Calculated properties

- c-boron nitride (110) surface, 5.1 Å thick film: PBEsol γ_surf 3.1 J m⁻²
- alpha-cristobalite silicon(IV) oxide (001) surface (P4₁2₁2, No. 92), 5.2 Å thick film: BKS (force field) γ_surf 3.1 J m⁻² [experimental value: SiO2 (phase not stated): mean surface energy 0.307 J/m² (silica)]
- WFe2Al (Fm-3m), (110) surface, 6.2 Å film: PBE (remark: not the ground state) γ_surf 2.5 J m⁻²
- PtGe2 (Pnnm), (010) surface, 9.3 Å film: PET-OMat-S (machine-learned potential) γ_surf 0.9 J m⁻²
- MgSiO₃ (magnesium metasilicate) (C2/m, No. 12), (100) surface plane, 18.9 Å thick film: PBE γ_surf 0.1 J m⁻²
- PdPtRb₄C₄ (11-20) surface (P-3m1, No. 164), 8.0 Å thick film: PBEsol γ_surf 0.4 J m⁻²
- Al2CTe (R3m), (11-20) surface, 10.8 Å film: PBEsol γ_surf 0.5 J m⁻²
- Cd₂Au₃ (001) surface (C2/m, No. 12), 4.7 Å thick film: PW91 γ_surf 1.0 J m⁻²
- orthorhombic calcium dichloride (001) surface (Pnnm, No. 58), 10.3 Å thick film: PBEsol γ_surf 0.4 J m⁻²
- ordered Ta₀.₅Nb₀.₅N (100) surface (Imm2, No. 44), 8.9 Å thick film: SevenNet-l3i5 (machine-learned potential) γ_surf 2.6 J m⁻²
- Sn₃SSe₂ (10-10) surface (P-3m1, No. 164), 3.6 Å thick film: LAK (remark: doubtful: it includes the strain energy of another functional's geometry) γ_surf 0.3 J m⁻²
- TlMo₃Te₃ (10-10) surface (P6₃/m, No. 176), 8.2 Å thick film: PET-OMAD-S (machine-learned potential) γ_surf 0.1 J m⁻²
- ordered Ta₀.₅Nb₀.₅ (100) surface (P2₁/m, No. 11), 5.6 Å thick film: PBEsol γ_surf 2.8 J m⁻²
- MgAg3 (I4/mmm), (100) surface, 8.1 Å film: EAM (force field) γ_surf 0.8 J m⁻²
- CoB (cobalt monoboride) (Pnma, No. 62), (001) surface plane, 7.8 Å thick film: PBE (remark: doubtful: it includes the strain energy of another functional's geometry) γ_surf 3.1 J m⁻²
- CdHgS2 (P3m1), (11-20) surface, 4.2 Å film: PW91 γ_surf 0.2 J m⁻²
- Ti2HfCN2 (Imm2), (010) surface, 4.3 Å film: PBEsol γ_surf 1.8 J m⁻²
- SnAlY₂Si₂ (010) surface (C2/m, No. 12), 6.2 Å thick film: PET-OMat-S (machine-learned potential) γ_surf 0.9 J m⁻²
- zinc-blende AlAs (F-43m), (110) surface, 6.0 Å film: PBE+D3 (remark: doubtful: it includes the strain energy of another functional's geometry) γ_surf 1.0 J m⁻²
- InCsO₂ (11-20) surface (P6₃/mmc, No. 194), 8.5 Å thick film: MACE-MPA-0 (machine-learned potential) γ_surf 0.3 J m⁻²
- Cd2ZnS2Se (Imm2), (010) surface, 4.1 Å film: PW91 (remark: doubtful: it includes the strain energy of another functional's geometry) γ_surf 0.4 J m⁻²
- Ti3CN2 (C2/c), (010) surface, 4.5 Å film: PBE (remark: doubtful: it includes the strain energy of another functional's geometry) γ_surf 3.5 J m⁻²
- wurtzite gallium mononitride (10-10) surface (P6₃mc, No. 186), 5.6 Å thick film: PBE+D3 (remark: doubtful: it includes the strain energy of another functional's geometry) γ_surf 1.8 J m⁻²
- ordered Ga₀.₈Al₀.₂Sb (100) surface (Imm2, No. 44), 6.5 Å thick film: PET-MAD-S 1.6 (machine-learned potential) γ_surf 0.6 J m⁻²
- InAlO3 (C2/m), (100) surface, 6.4 Å film: SevenNet-l3i5 (machine-learned potential) γ_surf 0.3 J m⁻²
- ScLiS₂ (11-20) surface (R-3m, No. 166), 7.4 Å thick film: PET-OMat-S+D3(BJ) (machine-learned potential) γ_surf 1.1 J m⁻²
- Ga₃As₂Sb (100) surface (C2, No. 5), 6.2 Å thick film: PBEsol γ_surf 0.6 J m⁻²
- AlPO₄ (aluminium orthophosphate) (P2₁, No. 4), (001) surface plane, 9.0 Å thick film: SevenNet-l3i5 (machine-learned potential) γ_surf 0.9 J m⁻²
- ordered Ga₀.₅Al₀.₅ (10-10) surface (R-3m, No. 166), 6.7 Å thick film: PBE+D3 (remark: doubtful: it includes the strain energy of another functional's geometry) γ_surf 0.8 J m⁻²
- Cu₃Mg (11-20) surface (R-3m, No. 166), 5.4 Å thick film: EAM (force field) γ_surf 1.0 J m⁻²
- Rh₂NdSi₂ (100) surface (I4/mmm, No. 139), 8.1 Å thick film: optB88-vdW (remark: doubtful: it includes the strain energy of another functional's geometry) γ_surf 2.0 J m⁻²
- ordered Hf₀.₅Zr₀.₅O₂ (100) surface (Pmmn, No. 59), 7.2 Å thick film: PBEsol γ_surf 1.1 J m⁻²